| Crystal | Symmetry | Case | Method | Remark | Result |
|---|---|---|---|---|---|
| monoclinic ZrO<sub>2</sub> | P2<sub>1</sub>/c | Sc<sub>Zr</sub>, charge 0, spin 1/2, about C1 symmetry, nucleus: Zr with 7 O at 2.05 to 2.26 Å, 2.26 Å from the atom with the most spin | PBEsol on HSE06 geometries | a lower, rearranged state exists; the isotropic part is numerically unsure by about 3 MHz; the isotropic part lacks core polarization | isotropic hyperfine parameter a for zirconium-91 6.33 MHz |
| α-Al<sub>2</sub>O<sub>3</sub> | - | (Hf<sub>Al</sub>–Zr<sub>Al</sub>) defect complex, charge +1, spin 1/2, about C3 symmetry, nucleus: Zr with 6 O at 2.02 to 2.18 Å, part of the defect and with the most spin | PBEsol on HSE06 geometries | hardly checked against measurements for such a metal; the orbital term is left out, and may be large; the isotropic part lacks core polarization | Zr-91 spin-dipolar hyperfine constant A<sub>dip</sub> (A∥ = A<sub>iso</sub> + 2A_dip) -13.0 MHz |
| 3C-SiC | F-43m | Pt on Si's site, 3C polytype, charge +1, spin 1/2, about C1 symmetry, nucleus: Si with 4 C at 1.88 Å, 3.15 Å from the atom with the most spin | r²SCAN on HSE06 geometries | - | ∫(ρ↑ − ρ↓) dV over the atom's Voronoi cell 0.017 electrons |
| GaAlSb2 | P-4m2 | Ru on Al's site, an ordered alloy | DD-RSH-CAM | - | Ru–Sb nearest-neighbour bond length for charge -2 2.60 Å; off-center distance of the Ru dopant, charge state -2 0.01 Å |
| the reaction Al(N(CH3)2)3* → Al(N(CH3)2)2* + N(CH3)2* on Al-terminated RuAl(100) precovered with 1.9 tmm per nm² | - | 1.61 nm² cell, tmm: trimethylenemethane | harmonic transition-state theory on rev-vdW-DF2 | this method missed its lab check on clean surfaces' barriers; may be too fast, as any rise to the separated fragments isn't counted | log₁₀ of the forward rate constant k<sub>f</sub> (s⁻¹) at 200 °C 5.6; log₁₀ of the forward rate constant k<sub>f</sub> (s⁻¹) at 300 °C 6.9; log₁₀ of the forward rate constant k<sub>f</sub> (s⁻¹) at 400 °C 7.8; log10(s<sub>r</sub>) at 300 °C, with s<sub>r</sub> the reactive sticking coefficient without blocking by the layer 0.0 |
| rock-salt MgO | - | (Na<sub>Mg</sub>–Na<sub>Mg</sub>) defect complex, charge -1, spin 1/2, about C2v symmetry, nucleus: Na with 6 O at 2.21 to 2.30 Å, part of the defect, 2.3 Å from the atom with the most spin, mean of 2 alike | PBEsol on HSE06 geometries | HSE06, which gave the structure, may spread the hole too far | e²qQ/h for ²³Na 1.73 MHz; ∫(ρ↑ − ρ↓) dV over the atom's Voronoi cell 0.002 electrons |
| N-substituted 4H-SiC (P63mc, dopant concentration 3.8×10²⁰ cm⁻³, 0.781% of Si positions) | - | charge-neutral periodic doping, quasicubic site bonded to 4 carbon atoms, cell fixed to the undoped r2SCAN lattice, dopant site symmetry m, no spin-orbit interaction | TASK on r²SCAN geometries | not checked against measurements; another form is close in energy, and other methods may prefer it | calculated first moment of the minority-spin N p-derived in-gap band, measured from the VBM 2.21 eV; calculated bottom of the minority-spin nitrogen p level in the gap above the valence band edge 2.02 eV; calculated top of the minority-spin-channel N p defect band in the gap, referenced to the VBM 2.31 eV; occupation of the minority-spin N p level in the band gap 0.0 %; share on N of the minority-spin N p level in the gap 28 % |
| amorphous indium gallium oxide with an atomic In:Ga ratio of 1:5 | - | Ga atom (bonded to 5 O; 3.71 Å from the defect) at an O vacancy (charge +2; the missing O was bonded to 1 In and 2 Ga; nearest metals Ga at 2.2 Å, Ga at 2.4 Å, Ga at 2.8 Å, Ga at 2.8 Å and In at 2.9 Å) | r2SCAN | not checked against measurements; a learned potential made the glass; without the cell's charged background, about 0.2 eV higher per unit of positive charge; with the core hole its sign may differ | ΔE<sub>B</sub>(Ga 1s, initial state) with respect to the pristine-film Ga average -0.01 eV; initial-state chemical shift of the Ga 1s XPS binding energy from the same atom's defect-free value 0.38 eV |
| pristine AlN (10-10) facet | - | O atom (bonded to H and C; donating an H bond to N) of intact adsorbed hexafluoroacetylacetone (enol), surface coverage 1.08 nm⁻² | HSE06 ΔSCF on r²SCAN+rVV10 geometries | its lab check passed, but had no case like this; at best metastable, as a reacted form is lower | BE(O 1s) relative to E<sub>vac</sub> of the surface prior to adsorption (single-line experimental calibration) 537.14 eV |
| pristine TiN (100) facet | - | surface Ti atom (bonded to 5 N, and to Al of the adsorbate; 0.1 Å below the adsorbate-free surface's top heavy atom) beside the adsorbed product of the step AlEt3 → AlEt2* + Et*, surface coverage 0.86 nm⁻² | r²SCAN ΔSCF on r²SCAN+rVV10 geometries | its lab check passed, but had no case like this; the product may have lower forms | ΔBE(Ti 2p3/2) vs. the substrate peak -0.09 eV; Ti 2p3/2 initial-state shift vs. the substrate line -0.21 eV; final-state contribution to the Ti 2p3/2 core-level shift relative to the substrate peak 0.12 eV |
| cyclo-CH<sub>2</sub>CH<sub>2</sub>CH<sub>2</sub>CH<sub>2</sub>CH adsorbed on Pt(111) | - | - | optB88-vdW//rev-vdW-DF2 | the same calculation in rev-vdW-DF2 missed its lab check | formation energy relative to CH<sub>4</sub>(g) and H<sub>2</sub>(g) 3.06 eV |
| amorphous indium gallium oxide with an atomic In:Ga ratio of 2:1 | - | In atom (neighbours O at 2.09, 2.09, 2.28, 2.31 and 2.40 Å; H at 1.89 Å; nearest metal Ga at 2.99 Å; 1.89 Å from the defect) at interstitial H (charge -1; as H on metal; nearest metals In at 1.9 Å, In at 2.0 Å, In at 2.3 Å, Ga at 3.2 Å and In at 3.3 Å) | HSE06 ΔSCF on r²SCAN geometries | not checked against measurements; a learned potential made the glass; usually not the lowest form at this charge; without the cell's charged background, about 0.2 eV higher per unit of positive charge | core-electron binding energy shift ΔCEBE of In 3d from the In mean in the defect-free film -0.02 eV |
| cation-codoped polar orthorhombic ZrO<sub>2</sub> containing Sr (3.12% of cation sites) and Nb (6.25% of cation sites) | - | zero pressure, one Zr<sub>29</sub>Nb<sub>2</sub>SrO<sub>64</sub> SQS | HSE06 | - | average clamped static dielectric constant 26.5; static dielectric constant for E ∥ a (long axis), clamped cell 22.1; clamped static relative permittivity along b 29.1; κ along the polar axis c (static, fixed strain) 28.2 |
| clean NiSi(010) surface (indexed in Pnma with b as the shortest axis) | - | surface Ni atom (bonded to 4 Si, and to 2 C of the adsorbate; 0.2 Å above the adsorbate-free surface's top heavy atom) beside reacted Pt(MeCp)Me3 (split into C2H6Pt (on Ni and Si), C6H7 (on Ni and Si) and CH3 (on Si)), surface coverage 0.89 nm⁻² | r²SCAN ΔSCF on r²SCAN+rVV10 geometries | its lab check passed, but had no case like this; the thin slab distorts; the surface is metastable, as it has a lower form; its calibration, in a metal, may not carry over; other products may be lower | Ni 2p3/2 core-level binding energy (CLBE, Fermi-level reference, aligned to one measured peak) 853.00 eV |
| amorphous indium gallium zinc oxide with an atomic ratio of In:Ga:Zn = 3:2:1 | - | In atom (with a share of the trapped electrons; neighbours O at 2.15, 2.21, 2.28 and 2.58 Å; nearest metal In at 2.79 Å; 4.69 Å from the defect) at interstitial H (charge -1; as a hydroxyl; nearest metals Ga at 2.4 Å, In at 2.8 Å, In at 3.0 Å, In at 3.2 Å and Ga at 3.2 Å) | HSE06 on r²SCAN geometries | such values missed their lab check, which had only other elements; a learned potential made the glass; it may ionize in a larger cell; metals trap two of the electrons, and in HSE06 such forms are almost never as stable as charge +1; includes a lasting rearrangement of the glass | indium-115 quadrupolar coupling C_Q -194 MHz; electric field gradient asymmetry parameter 0.74 |
| the reactant complex of the gas-phase protolysis MoCl4 + CH3SH → Mo(CH3S)Cl3 + HCl | - | triplet | ωB97X-D3(BJ) | - | entropy relative to the separated reactants at 298 K and 1 bar -152.4 J/(mol K); Hirshfeld charge of the first reactant fragment -0.23 e; fragment spin population of reactant 1 1.97 |